Q: What does DFT (r2SCAN) give for the (10-10) surface of Tb3Pt2In3 (P-62m)?
A: The vacuum work function is 3.80 eV.

Q: What does DFT (r2SCAN) give for the (10-11) surface of Lu2Co3Al (R-3m)?
A: The vacuum work function is 2.91 eV.

Task: estimate the DFT (r2SCAN) result for the (301) facet of Fe5Zn4 (I4/mmm, tetragonal).
Answer: vacuum work function 4.72 eV

Q: What does r2SCAN+rVV10 give for the (332) facet of Th2Ge (I4/mcm, tetragonal)?
A: The vacuum work function is 3.49 eV.

Q: What does DFT (r2SCAN) give for the (001) surface of RhAlSi (P21/m)?
A: The vacuum work function is 3.81 eV.

Q: What does DFT (r2SCAN) give for the (101) facet of WCr2 (I4/mmm, tetragonal)?
A: The vacuum work function is 4.16 eV.

Q: What does DFT (r2SCAN) give for the (10-10) facet of WOs3 (P63/mmc, hexagonal)?
A: The vacuum work function is 5.00 eV.

Task: estimate the DFT (r2SCAN) result for the (1-11) surface of Li2Mg2Ag5 (P-1).
Answer: vacuum work function 3.53 eV

Task: estimate the r2SCAN+D4 result for the (001) facet of TiSeS (P21/m, monoclinic).
Answer: vacuum work function 5.70 eV

Task: estimate the DFT (r2SCAN) result for the (102) facet of TcFe4 (Fmmm, orthorhombic).
Answer: vacuum work function 3.94 eV

Task: estimate the DFT (r2SCAN) result for the (210) facet of orthorhombic MnCoGe.
Answer: vacuum work function 4.60 eV

Q: What does DFT (r2SCAN) give for the (02-21) facet of Y3Cu2Al7 (R-3m, rhombohedral)?
A: The vacuum work function is 3.86 eV.

Task: estimate the r2SCAN+rVV10 result for the (111) surface of ThGe2 (Cmmm).
Answer: vacuum work function 3.80 eV

Task: estimate the DFT (r2SCAN) result for the (211) surface of TaVW (Imma).
Answer: vacuum work function 4.20 eV

Q: What does r2SCAN+rVV10 give for the (100) surface of BiSc8S4 (I4/m)?
A: The vacuum work function is 3.40 eV.

Q: What does DFT (r2SCAN) give for the (100) facet of HfMoTc (Imma, orthorhombic)?
A: The vacuum work function is 4.22 eV.

Q: What does DFT (r2SCAN) give for the (100) facet of Zr4TiSiSb2 (I4/mcm, tetragonal)?
A: The vacuum work function is 3.99 eV.

Task: estimate the DFT (r2SCAN) result for the (211) facet of Ti3InC4 (Pm-3m, cubic).
Answer: vacuum work function 3.90 eV

Q: What does r2SCAN+rVV10 give for the (131) facet of HfTi2Ge (Cmcm, orthorhombic)?
A: The vacuum work function is 4.39 eV.

Q: What does r2SCAN+rVV10 give for the (100) surface of SrB4 (P4/mbm)?
A: The vacuum work function is 3.11 eV.

Q: What does r2SCAN+rVV10 give for the (130) facet of Sr3Pd2Ga9 (Immm, orthorhombic)?
A: The vacuum work function is 3.64 eV.

Q: What does r2SCAN+rVV10 give for the (110) facet of YRu2CP (Cmcm, orthorhombic)?
A: The vacuum work function is 3.15 eV.

Experiment gives Sc (hcp, P63/mmc) a work function of 3.5 eV.
Task: estimate the DFT (r2SCAN) result for the (10-10) facet of hcp scandium (P63/mmc, hexagonal).
Answer: vacuum work function 3.50 eV

Q: What does DFT (r2SCAN) give for the (011) facet of Ta2NbPt3 (Pmma, orthorhombic)?
A: The vacuum work function is 4.79 eV.

Task: estimate the DFT-PBEsol result for the (110) facet of Cr3Si-type Mo3Sn.
Answer: vacuum work function 4.53 eV

Q: What does r2SCAN+rVV10 give for the (210) surface of TiPtSi (Pnma)?
A: The vacuum work function is 4.70 eV.

Task: estimate the r2SCAN+rVV10 result for the (10-10) facet of NiAs-type scandium monotelluride.
Answer: vacuum work function 3.77 eV

Task: estimate the DFT-PBEsol result for the (013) facet of orthorhombic Ni4B3 (NM calculation).
Answer: vacuum work function 5.21 eV

Task: estimate the DFT (r2SCAN) result for the (010) facet of Hf2ZnAl5 (Pbam, orthorhombic).
Answer: vacuum work function 4.14 eV

Q: What does DFT (r2SCAN) give for the (11-21) facet of LaNi2Rh3 (P6/mmm, hexagonal) (NM calculation)?
A: The vacuum work function is 4.15 eV.

Task: estimate the r2SCAN+rVV10 result for the (110) facet of Sc2TiN3 (I4/mmm, tetragonal).
Answer: vacuum work function 2.46 eV

Q: What does DFT (r2SCAN) give for the (110) surface of Ti3Ge (I-4)?
A: The vacuum work function is 3.74 eV.